amorphous InGaZnO$_{4}$ containing an O_i defect, at a site where it rests at charge 0 as a peroxide ion, with O bonded to Ga at 1.86 Å, and O bonded to Zn at 2.01 Å, In at 2.15 Å by HISS (remark: a learned potential made the glass; not checked against measurements, and a related check on crystals missed; one site in one model) -> E$_{c}$ − ε(2-/0) 1.30 eV, ε(2-/0) − E$_{v}$ 2.15 eV